Calculated properties

gaseous SiH(NMe2)2, name: bis(dimethylamido)hydridosilicon | ωB97X-D3(BJ) | distance from central Si to ligand H 1.509 Å | distance from central Si to ligand N 1.724 Å | narrowest H–Si–N angle 103 ° | widest angle at silicon between Si–H and Si–N bonds 115 ° | angle N-Si-N 108 °
cleavage of SiH3SiH2* into SiH3* and SiH2* on IrSi(011) terminated by Si (axis convention b < a < c) | harmonic transition-state theory on rev-vdW-DF2 (remark: this method missed its lab check on barriers; further bonds break past the saddle) | lg(k_rev/s⁻¹) at 300 °C, site-normalised, unit coverages 0.1
gas-phase ligand-exchange reaction TiF4 + Al(C2H5)3 → Ti(C2H5)F3 + Al(C2H5)2F | PBE0-D3(BJ)//ωB97X-D3(BJ) (remark: not checked against measurements) | reaction enthalpy ΔH_r (298 K) -20.5 kJ/mol
gaseous AlBr3, name: aluminium tribromide | r2SCAN-D4//ωB97X-D3(BJ) (remark: not checked against measurements) | vertical first electron affinity 0.32 eV | adiabatic electron affinity (EA_a) 1.65 eV | anion vertical electron detachment energy (VEDE) 2.76 eV